First-principles data

r2SCAN predicts that neutral Vac_Al in titanium aluminum nitride Ti6Al2N (Fm-3m, no. 225) (36-atom cell, from the pure elements) has a defect formation enthalpy ΔHf of 3.98 eV.
PET-OMat-S (machine-learned potential) gives neutral Li_i in hafnium niobium platinum sulfide HfNbPtS6 (P3m1, no. 156) (36-atom cell, from the pure elements) (remark: doubtful: it includes the strain energy of another functional's geometry) a defect formation enthalpy ΔHf of -1.82 eV.
r2SCAN gives neutral Vac_Se (site 1 of 3) in Cd2Pb2SSe3 (P1, no. 1) (32-atom cell, from the pure elements) a defect formation enthalpy ΔHf of 2.66 eV.
PBEsol predicts that neutral Au_i in intermetallic Sc5Rh2Au (Fmmm, no. 69) (32-atom cell, from the pure elements) has a defect formation enthalpy ΔHf of 0.46 eV.
r²SCAN+rVV10 predicts that neutral Vac_Cl (site 2 of 3) in Cl3N3Ti (P-1, no. 2) (28-atom cell, from the pure elements) has a defect formation enthalpy ΔHf of 2.36 eV.
HSE06 predicts that neutral Vac_Cu in intermetallic Ca2Pt3Cu (R-3m, no. 166) (24-atom cell, from the pure elements) (remark: doubtful: it includes the strain energy of another functional's geometry) has a defect formation enthalpy ΔHf of 1.32 eV.
rev-vdW-DF2 predicts that a neutral Br interstitial in La2GeBr2 (P-3m1) (35-atom cell, from the pure elements) (remark: doubtful: it includes the strain energy of another functional's geometry) has a defect formation enthalpy ΔHf of -0.89 eV.
HSE06 predicts that a neutral Si interstitial in Mg2LaSi2 (P4/mmm) (40-atom cell, from the pure elements) (remark: doubtful: it includes the strain energy of another functional's geometry) has a defect formation enthalpy ΔHf of 2.51 eV.
WC predicts that neutral Y_In in a sheet of yttrium indium iodide YInI6 (32-atom cell, from the pure elements) (remark: doubtful: it includes the strain energy of another functional's geometry) has a defect formation enthalpy ΔHf of -3.99 eV.
r2SCAN predicts that a neutral N vacancy (site 6 of 6) in Ga5AlN6 (Pm) (24-atom cell, from the pure elements) has a defect formation enthalpy ΔHf of 3.90 eV.
LDA predicts that neutral Sb_Rh in vanadium rhodium antimonide VRhSb (F-43m, no. 216) (24-atom cell, from the pure elements) (remark: doubtful: it includes the strain energy of another functional's geometry) has a defect formation enthalpy ΔHf of 4.62 eV.
LDA predicts that neutral O_i in rubidium iridium oxide Rb4IrO4 (I4/m, no. 87) (36-atom cell, from the pure elements) (remark: not the ground state; doubtful: it includes the strain energy of another functional's geometry) has a defect formation enthalpy ΔHf of -1.44 eV.
SOGGA predicts that neutral Vac_Sb in Ge2La5Sb (Fmmm, no. 69) (32-atom cell, from the pure elements) (remark: doubtful: it includes the strain energy of another functional's geometry) has a defect formation enthalpy ΔHf of 3.84 eV.
r²SCAN+D4 predicts that neutral Vac_S (6-fold site) in beta-BiCsS2 (32-atom cell, from the pure elements) has a defect formation enthalpy ΔHf of 1.90 eV.
LDA gives neutral Vac_Sn in BrClSn (Pnma, no. 62) (24-atom cell, from the pure elements) a defect formation enthalpy ΔHf of 2.88 eV.
SevenNet-l3i5 (machine-learned potential) gives neutral O_i in CSb3Zr5 (P6_3/mcm, no. 193) (36-atom cell, from the pure elements) a defect formation enthalpy ΔHf of -1.62 eV.